First-principles data

Crystal  Space group  Functional  Result
C12H12Ag2N8Zn  #114  r²SCAN+rVV10  calculated least direct gap 3.96 eV
Ag3AlSn  #11  r2SCAN  interband ε2 (0.5 eV) 110; interband ε2 (0.75 eV) 73; interband ε2 (1 eV) 43; interband ε2 (1.25 eV) 34; interband ε2 (1.5 eV) 27; interband ε2 (2 eV) 20
Ba4Ir3NbO12  #166  r2SCAN  r2SCAN gap without the coupling 0.28 eV
Au3LaSi  #107  r2SCAN  electrons per atom (filled shells, La 5d) 2.1; band centre from the Fermi level (filled shells, La 5d) -2.83 eV; electrons per atom (filled shells, La 4f) 0.2; band centre from the Fermi level (filled shells, La 4f) -2.36 eV; electrons per atom (filled shells, Au 5d) 9.6; band centre from the Fermi level (filled shells, Au 5d) -5.01 eV
CrMg14Zn  #38  r2SCAN  nearest neighbours (Mg–Cr) 3.00 Å; nearest neighbours (Mg–Zn) 3.00 Å; nearest neighbours (Mg–Mg) 3.05 Å
H3NO6Sr2  #189  r2SCAN  distance to the next valence band 0.00 eV
ordered Sn2.5Ge0.5Sb2  #139  r²SCAN+rVV10  states at the Fermi level per eV per atom of its element (Sn 5s) 0.099; states at the Fermi level per eV per atom of its element (Sn 5p) 0.28; states at the Fermi level per eV per atom of its element (Ge 4s) 0.046; states at the Fermi level per eV per atom of its element (Ge 4p) 0.50; states at the Fermi level per eV per atom of its element (Sb 5s) 0.034; states at the Fermi level per eV per atom of its element (Sb 5p) 0.44
Cl4I2TcTl2  #12  r²SCAN+rVV10  magnetic moment 0.0 μB per atom
Cr2RhV3  #123  r2SCAN  mean Bader basin volume (V) 10.9 Å³; mean Bader basin volume (Cr) 13.6 Å³; mean Bader basin volume (Rh) 18.1 Å³
AlRu3Ta2  #123  r2SCAN  elastic constant (C11) 341 GPa; elastic constant (C12) 210 GPa; elastic constant (C13) 191 GPa; elastic constant (C33) 381 GPa; elastic constant (C44) 108 GPa; elastic constant (C66) 124 GPa
SrLuIO6  P-31c  HSE06  calculated least direct gap 4.63 eV; calculated band gap with spin-orbit coupling 4.45 eV; calculated least direct gap with spin-orbit coupling 4.61 eV
calcium niobium oxynitride (CaNbO2N)  #26  r²SCAN shifted to the HSE06 gap  refractive index at 589 nm (along a) 2.34; refractive index at 589 nm (along b) 2.63; refractive index at 589 nm (along c) 2.78